The (001) surface of W2MoSi6 [C222] (13.2 Å film) was studied in r²SCAN, where its mean distance to the nearest neighbour equals 2.497 Å, its distance between the film's outermost nuclei equals 11.10 Å and its shortest distance between two atoms equals 2.433 Å. A sheet of PbSnI₄ [P2/m, monoclinic] (2 layers) was studied in PBE+D3(BJ), where its mean distance to the nearest neighbour equals 3.197 Å, its height between the outermost atoms equals 10.83 Å and its mean spacing of the layers equals 7.017 Å. Within PBEsol, the Ni₃AgZn₄ (010) surface [Cmmm, orthorhombic] (18.0 Å film) is found to have a mean distance to the nearest neighbour of 2.488 Å, a distance between the film's outermost nuclei of 17.23 Å and a shortest distance between two atoms of 2.405 Å. The (100) surface of NbWMo [Fmm2] (4.8 Å film) was studied in PBE, where its mean distance to the nearest neighbour equals 2.556 Å, its distance between the film's outermost nuclei equals 3.072 Å and its shortest distance between two atoms equals 2.516 Å. Within PBE+D3(BJ), a sheet of SbVSe4 [P2/m] (1 layer) is found to have a mean distance to the nearest neighbour of 2.545 Å, a height between the outermost atoms of 3.134 Å, a lattice constant a of 3.540 Å and a lattice constant b of 6.656 Å. the Si₂CGe (100) surface [Pmn2₁, orthorhombic] (3.4 Å film) was studied in PBE, where its mean distance to the nearest neighbour equals 1.939 Å, its distance between the film's outermost nuclei equals 3.046 Å and its shortest distance between two atoms equals 1.784 Å. the ordered CdS₀.₅Se₀.₅ (112̄0) surface [R3̄m, rhombohedral] (7.8 Å film) was studied in PBEsol, where its mean distance to the nearest neighbour equals 2.574 Å, its distance between the film's outermost nuclei equals 6.274 Å and its shortest distance between two atoms equals 2.542 Å. the Cs₂PdI₂F₄ (100) surface [C2/m, monoclinic] (8.8 Å film) was studied in PBE, where its mean distance to the nearest neighbour equals 2.391 Å, its distance between the film's outermost nuclei equals 6.776 Å and its shortest distance between two atoms equals 1.969 Å. the VWN₂ (100) surface [Imm2, orthorhombic] (8.5 Å film) was studied in PBE, where its mean distance to the nearest neighbour equals 2.062 Å, its distance between the film's outermost nuclei equals 6.893 Å and its shortest distance between two atoms equals 1.977 Å. Within PBEsol, a (100) film of TiNbO4 (about 10 Å thick ({110} on the underlying tetragonal axes), with S for the outermost O) is found to have a mean distance to the nearest neighbour of 2.005 Å, a height between the outermost atoms of 10.43 Å and a distance from a replaced site to the nearest atom of the rest of the film of 2.317 Å. the ordered Ga₀.₇₅Al₀.₂₅As (010) surface [Cm, monoclinic] (4.1 Å film) was studied in PBE, where its mean distance to the nearest neighbour equals 2.433 Å, its distance between the film's outermost nuclei equals 2.557 Å and its shortest distance between two atoms equals 2.424 Å. Within PBE, the LaTiTaO₆ (112̄0) surface [P312, trigonal] (7.9 Å film) is found to have a mean distance to the nearest neighbour of 1.955 Å, a distance between the film's outermost nuclei of 7.045 Å and a shortest distance between two atoms of 1.784 Å. A (110) film of BeOs₂Si (about 8 Å thick (on the ordered crystal's own axes), with V for the outermost Be) was studied in PBEsol, where its mean distance to the nearest neighbour equals 2.458 Å, its height between the outermost atoms equals 6.433 Å and its distance from a replaced site to the nearest atom of the rest of the film equals 2.524 Å. the Na₂CuInP₂ (001) surface [P4̄m2, tetragonal] (7.1 Å film) was studied in PBE, where its mean distance to the nearest neighbour equals 2.766 Å, its distance between the film's outermost nuclei equals 4.940 Å and its shortest distance between two atoms equals 2.627 Å. Within r²SCAN+D3(BJ), a sheet of rhombohedral WS₂ (3 layers) is found to have a mean distance to the nearest neighbour of 2.405 Å, a height between the outermost atoms of 15.54 Å and a mean spacing of the layers of 6.208 Å. The (11-20) surface of CdHg4Te5 [R3m] (4.6 Å film) was studied in PBEsol, where its mean distance to the nearest neighbour equals 2.749 Å, its distance between the film's outermost nuclei equals 2.840 Å and its shortest distance between two atoms equals 2.747 Å. Within PBE, the MnCdPI (112̄0) surface [P3m1, trigonal] (7.8 Å film) (remark: doubtful: the cells may differ in a second way, such as a distortion that only some of them made, so their differences needn't come from the stated change) is found to have a mean distance to the nearest neighbour of 2.473 Å, a distance between the film's outermost nuclei of 9.303 Å and a shortest distance between two atoms of 2.240 Å. The (10-11) surface of Au4Al [R-3m] (10.3 Å film) was studied in PBEsol, where its mean distance to the nearest neighbour equals 2.648 Å, its distance between the film's outermost nuclei equals 9.726 Å and its shortest distance between two atoms equals 2.524 Å. the FeTeSe (100) surface [Pmn2₁, orthorhombic] (5.6 Å film) was studied in PBEsol (remark: doubtful), where its mean distance to the nearest neighbour equals 2.264 Å, its distance between the film's outermost nuclei equals 3.787 Å and its shortest distance between two atoms equals 2.170 Å. Within PBEsol, the delta′-NbN (101̄0) surface [P6₃/mmc, hexagonal] (10.2 Å film) is found to have a mean distance to the nearest neighbour of 2.152 Å, a distance between the film's outermost nuclei of 9.014 Å and a shortest distance between two atoms of 2.118 Å. the ordered Hf₀.₅Zr₀.₅O₂ (100) surface [Cmmm, orthorhombic] (13.7 Å film) was studied in r²SCAN, where its mean distance to the nearest neighbour equals 2.015 Å, its distance between the film's outermost nuclei equals 13.13 Å and its shortest distance between two atoms equals 1.933 Å. A (0001) film of ScCd₃ (about 7 Å thick, with Mg for the outermost Cd) was studied in PBE, where its mean distance to the nearest neighbour equals 3.074 Å, its height between the outermost atoms equals 5.200 Å and its distance from a replaced site to the nearest atom of the rest of the film equals 3.159 Å. Within PBEsol, the Ge₂N₂O (010) surface [Cmc2₁, orthorhombic] (5.8 Å film) is found to have a mean distance to the nearest neighbour of 1.758 Å, a distance between the film's outermost nuclei of 4.331 Å and a shortest distance between two atoms of 1.724 Å. Within PBEsol, the CaO (001) surface (9.6 Å film) is found to have a mean distance to the nearest neighbour of 2.338 Å, a distance between the film's outermost nuclei of 7.104 Å and a shortest distance between two atoms of 2.334 Å.